We ran AM05 on Pd4BiP in Cm (remark: doubtful: it includes the strain energy of another functional's geometry) and found that its mixing enthalpy with respect to Cmc21 Pd₂P and Cmc21 Pd₂Bi is 14.47 meV/atom.